Computed values

We ran PET-OMat-S+D3(BJ) (machine-learned potential) on C9H5F3MoO3 in P1 (at 4 GPa) and found that its lowest Γ-point phonon frequency excluding acoustic modes (imaginary reported as negative) is 67.58 cm^-1.
We ran DFT (PBEsol) on FeY₂BaO₆ in R3̄ (remark: doubtful) and found that its formation energy from the elements is -2.6 eV atom⁻¹.
We ran DFT (PBEsol) on AlGa₄As₃Sb₂ in Imm2 (at 0.5 GPa) and found that its volume per atom is 25 Å^3/atom.
We ran G0W0+BSE on downeyite (selenium(IV) oxide) and found that its lowest direct exciton binding energy is 0.973 eV, its E_opt (first bright exciton) is 4.826 eV, its strong optical absorption onset E_onset at 10 μm⁻¹ is 4.659 eV, its R at 589 nm is 13.06 % and its n(589 nm) is 2.131. Experimentally, it has a refractive index of 1.76 (at 589 nm).
When AlAu₆ in R3̄ (at 10 GPa) is calculated with DFT (PBEsol), the R at 589 nm is 77.74 %, the extinction coefficient k at 589 nm is 3.513, the n(193 nm) is 1.560 and the extinction coefficient k at 193 nm is 1.565.
We ran MS-PBEl on Bi₂SrO₆ in P3̄1m (at 7.5 GPa) and found that its average electron effective mass is 0.40 mₑ.
We ran HSE06 hybrid DFT on WZrS₃Se in Pm and found that its calculated bandgap energy is 0.0 eV.
When Li2RhGa in F-43m (+2.4% biaxial strain in the (001) plane) is calculated with DFT (PBEsol) (remark: doubtful), the strain-induced change in total energy is 4.991 meV atom⁻¹.